compound  system  method  remark  surface stress f along the 5.29 Å cell axis (f > 0 for tension) [N/m]  in-plane surface stress normal to the 5.29 Å lattice vector (positive = tensile) [N/m]  magnitude of the surface shear stress along the 5.29 Å cell edge [N/m]
vacuum-separated ZrO2 (110) slab containing 8 cation layers and constructed from the monoclinic structure (space group P21/c)  O → NH substitution, 1 per 39 Å² on each side  r2SCAN+rVV10  not checked against measurements  -3.23  1.53  0.05